Calculated properties

* tetragonal Ru₃FeGa₂ (P4/mmm), Os_Fe defect, substitution level 1/4: BEEF-vdW density of states within about 0.4 eV of the Fermi level 0.789 states/eV per atom, spin polarisation near the Fermi level 1.46 %, net spin moment of the cell 1.452 μB, largest spin moment on one atom 2.610 μB
* orthorhombic Sn₂CdTe₃ (Fmmm): DFT (LDA) density of states within about 0.4 eV of the Fermi level 0.225 states/eV per atom
* tetragonal CeRhIn₅ (P4/mmm), Ru_Rh defect, substitution level 1/4: DFT (LDA) density of states within about 0.4 eV of the Fermi level 1.339 states/eV per atom, spin polarisation near the Fermi level 32.16 %, net spin moment of the cell 2.23 μB, largest spin moment on one atom 0.482 μB
* cubic Fe₆ZnInN₂ (Fm3̄m): DFT (r2SCAN) density of states within about 0.4 eV of the Fermi level 0.651 states/eV per atom, spin polarisation near the Fermi level -69.17 %, largest spin moment on one atom 2.318 μB
* hexagonal Au₂Bi₃ (P6₃/mmc), neutral Hᵢ defect, 30-atom supercell: DFT (r2SCAN) density of states within about 0.4 eV of the Fermi level 0.359 states/eV per atom
* cubic MoCu₃Se₄ (P4̄3m), neutral Se_Mo defect, 32-atom supercell: DFT-PBEsol density of states within about 0.4 eV of the Fermi level 0.643 states/eV per atom
* Ta2N (P-31m), F substituting for N (site 1 of 2), 1 in 9: rev-vdW-DF2 density of states within about 0.4 eV of the Fermi level 0.475 states/eV per atom
* trigonal TaWSe₂Te₂ (P3m1), As_Se defect (site 2 of 4), substitution level 1/12: r2SCAN+rVV10+SOC density of states within about 0.4 eV of the Fermi level 0.370 states/eV per atom
* rhombohedral Ti₅Ga₂N₃ (R3̄m): HSEsol density of states within about 0.4 eV of the Fermi level 0.352 states/eV per atom
* IrRh2Al8 (P1), neutral Rh-on-Al antisite (site 2 of 8), 33-atom cell: hybrid DFT (HSE06) density of states within about 0.4 eV of the Fermi level 0.241 states/eV per atom
* cubic SrRu₄Sb₁₂ (Im3̄), Ge_Sb defect, substitution level 1/24: DFT (LDA) density of states within about 0.4 eV of the Fermi level 0.553 states/eV per atom
* monoclinic Zr₃Ta₅C₈ (C2/m), neutral v_C defect (site 1 of 4), 48-atom supercell: DFT-PBEsol density of states within about 0.4 eV of the Fermi level 0.260 states/eV per atom